Computed values

Sc3RhAu2 [P4/mmm]; r²SCAN; ρλ product along the least favorable axis: 14.4 ×10⁻¹⁶ Ω m²
Cu7Ag [Cmmm]; r²SCAN; ρλ product along the least favorable axis: 8.11 ×10⁻¹⁶ Ω m²
Y5In3 [P6_3/mcm]; r²SCAN; ρλ product along the least favorable axis: 34.5 ×10⁻¹⁶ Ω m²
Ba12Rh2Au5 [C2/m]; r²SCAN; ρλ product along the least favorable axis: 57.7 ×10⁻¹⁶ Ω m²